Simulation summary

formula & system & theory & remark & shortest bond from adsorbate N to surface Hf [Å] & largest change in Si-N bond length on adsorption [Å] & largest change in C-N bond length on adsorption [Å] & largest change in Si-C bond length on adsorption [Å] \\
\hline
SiMe3(NMe2) adsorbed on fluorinated monoclinic HfO2(-111), with 18.3 F per nm² & coverage 0.76 per nm², intact & r2SCAN+rVV10 & the surface is metastable, as it has a lower form; a bond of the surface opens & 2.28 & 0.113 & 0.048 & -0.021 \\